Compound; Symmetry; Case; Functional; QTAIM atomic charge of S in the ground state [e]; Change in S Bader charge relative to the perfect crystal [e]
zinc-blende ZnS; F-43m; Cl on S's site, charge +1, atom: S with 4 Zn at 2.29 to 2.36 Å, 3.8 Å from the defect; r2SCAN meta-GGA; -0.93; 0.01